Computed values

At the r2SCAN+D4 level, a (001)-oriented surface of Li1 O2 [Pa-3] (4.8 Å slab) shows a workfunction of 5.6 eV.
According to PBEsol, the (11-20) surface of MgLaPd4In2 [R-3m] (9.1 Å film) has a workfunction of 4.1 eV.
According to r2SCAN, a (110)-oriented surface of Mg1 Ru2 Sc3 [P4/mmm] (6.8 Å slab) has a workfunction of 3.9 eV.
According to PBEsol, a (11-20)-oriented surface of La3 N1 Zn1 [R-3c] (7.0 Å slab) has a workfunction of 2.3 eV.
According to optPBE-vdW, Br substituting for S in a sheet of TaS2 (1 in 24) has a workfunction of 5.4 eV.
According to r2SCAN, a (10-10)-oriented surface of Ba6 Cu1 Ni1 [P-31c] (13.2 Å slab) has a workfunction of 2.3 eV.
According to r2SCAN, the (010) surface of Co4PdNi [Amm2] (3.8 Å film) has a workfunction of 4.4 eV.
According to PBEsol, the (110) surface of Y3Au2Ga [P4/mmm] (7.5 Å film) has a workfunction of 3.5 eV.
At the r2SCAN level, a (001)-oriented surface of Ag1 Sr2 [C2/m] (7.5 Å slab) shows a workfunction of 2.6 eV.
At the r2SCAN+rVV10+SOC level, a (11-20)-oriented surface of In1 Sb1 Se2 [R-3m] (18.7 Å slab) (remark: doubtful) shows a workfunction of 4.1 eV.
At the r2SCAN level, a (11-20)-oriented surface of Al1 In1 Sc1 [P-6m2] (7.0 Å slab) shows a workfunction of 4.2 eV.
At the PBEsol level, a (010)-oriented surface of Cu1 Rh5 [C2/m] (5.6 Å slab) shows a workfunction of 5.1 eV.
At the HSE06 level, a (100)-oriented surface of Rh1 Sn1 Sr1 [P4/nmm] (6.7 Å slab) shows a workfunction of 2.9 eV.
According to HSE06, a (110)-oriented surface of Al3 Ti2 [P4/m] (17.7 Å slab) has a workfunction of 3.7 eV.
At the PBEsol level, the (010) surface of TiMo [Pmmn] (7.9 Å film) shows a workfunction of 3.6 eV.
At the PBEsol level, a (0001)-oriented surface of Al1 Ca4 Zn2 [R-3m] (8.4 Å slab) shows a workfunction of 2.6 eV.
According to r2SCAN+rVV10, a (001)-oriented surface of Ca1 Ni4 Si6 [I-42m] (4.2 Å slab) has a workfunction of 4.9 eV.
At the optB88-vdW level, the (100) surface of Ag3In [I4/mmm] (8.3 Å film) shows a workfunction of 4.3 eV.
At the r2SCAN level, a (010)-oriented surface of La1 Rh1 Si2 [P2₁/m] (8.2 Å slab) shows a workfunction of 3.6 eV.
At the HSE06 level, a (001) surface slab of In2 Ni2 Sr1 (thickness t ≈ 10 Å (ordered-cell indices), Tl substitution at the outermost In sites) shows a workfunction of 3.9 eV.
According to HSE06, a (100)-oriented surface of La2 Ni2 Sn1 [P4/mbm] (3.7 Å slab) has a workfunction of 2.3 eV.
According to r2SCAN+SOC, a (010)-oriented surface of Bi1 Ca1 Rh1 [Pnma] (4.7 Å slab) has a workfunction of 3.2 eV.
At the r2SCAN+D3(BJ) level, the (001) surface of Al12Si [Im-3] (11.4 Å film) shows a workfunction of 4.1 eV.
At the PBEsol level, the (100) surface of ReGa3 [P42/mnm] (16.2 Å film) shows a workfunction of 4.4 eV.